With r2SCAN+rVV10, we obtain for tetragonal AgZn<sub>2</sub>AlTe<sub>4</sub> [I-42m] a B/G of 2.45, a longitudinal sound velocity v<sub>L</sub> of 3.79 km s⁻¹, a transverse wave speed c<sub>T</sub> of 1.95 km s⁻¹, a Debye sound velocity v<sub>D</sub> of 2.18 km s⁻¹, a Debye temperature θ<sub>D</sub> of 211 K and a minimum lattice thermal conductivity of 0.45 W/m·K.
With DFT-r2SCAN, we obtain for tetragonal CrNi<sub>6</sub>Sn [P4/mmm] (remark: metallic, and in good metals electrons carry most of the heat) a B/G of 2.20, a longitudinal sound velocity v<sub>L</sub> of 5.76 km s⁻¹, a transverse wave speed c<sub>T</sub> of 3.06 km s⁻¹, a Debye sound velocity v<sub>D</sub> of 3.42 km s⁻¹, a Debye temperature θ<sub>D</sub> of 448 K and a minimum lattice thermal conductivity of 1.3 W/m·K.
With r2SCAN+rVV10, we obtain for triclinic C<sub>3</sub>H<sub>9</sub>ClN<sub>4</sub>O<sub>7</sub> [P-1] a B/G of 2.23, a longitudinal sound velocity v<sub>L</sub> of 4.00 km s⁻¹, a transverse wave speed c<sub>T</sub> of 2.12 km s⁻¹, a Debye sound velocity v<sub>D</sub> of 2.37 km s⁻¹, a Debye temperature θ<sub>D</sub> of 333 K and a minimum lattice thermal conductivity of 1.0 W/m·K.
Calculations on triclinic ZnIn<sub>2</sub>Te<sub>2</sub>Se<sub>2</sub> [P1] with r2SCAN+rVV10 yield a B/G of 1.89, a longitudinal sound velocity v<sub>L</sub> of 3.25 km s⁻¹, a transverse wave speed c<sub>T</sub> of 1.81 km s⁻¹, a Debye sound velocity v<sub>D</sub> of 2.02 km s⁻¹, a Debye temperature θ<sub>D</sub> of 193 K and a minimum lattice thermal conductivity of 0.40 W/m·K.
Calculations on Pd2Te2Se [P21/m] with DFT-r2SCAN (remark: metallic, and in good metals electrons carry most of the heat) yield a B/G of 3.41, a longitudinal sound velocity v<sub>L</sub> of 3.43 km s⁻¹, a transverse wave speed c<sub>T</sub> of 1.58 km s⁻¹, a Debye sound velocity v<sub>D</sub> of 1.78 km s⁻¹, a Debye temperature θ<sub>D</sub> of 186 K and a minimum lattice thermal conductivity of 0.45 W/m·K.
With DFT-r2SCAN, we obtain for monoclinic Li<sub>3</sub>Y(BO<sub>3</sub>)<sub>2</sub> [P2<sub>1</sub>/c] a B/G of 1.98, a longitudinal sound velocity v<sub>L</sub> of 6.94 km s⁻¹, a transverse wave speed c<sub>T</sub> of 3.82 km s⁻¹, a Debye sound velocity v<sub>D</sub> of 4.25 km s⁻¹, a Debye temperature θ<sub>D</sub> of 584 K and a minimum lattice thermal conductivity of 1.7 W/m·K.
Calculations on triclinic C<sub>4</sub>H<sub>6</sub>Cl<sub>4</sub>N<sub>2</sub>Te [P-1] with r2SCAN+rVV10 yield a B/G of 1.92, a longitudinal sound velocity v<sub>L</sub> of 2.85 km s⁻¹, a transverse wave speed c<sub>T</sub> of 1.58 km s⁻¹, a Debye sound velocity v<sub>D</sub> of 1.76 km s⁻¹, a Debye temperature θ<sub>D</sub> of 210 K and a minimum lattice thermal conductivity of 0.54 W/m·K.
Calculations on monoclinic Ba<sub>6</sub>IrN [C2/m] with r2SCAN+rVV10 (remark: metallic, and in good metals electrons carry most of the heat) yield a B/G of 1.79, a longitudinal sound velocity v<sub>L</sub> of 2.30 km s⁻¹, a transverse wave speed c<sub>T</sub> of 1.30 km s⁻¹, a Debye sound velocity v<sub>D</sub> of 1.45 km s⁻¹, a Debye temperature θ<sub>D</sub> of 122 K and a minimum lattice thermal conductivity of 0.22 W/m·K.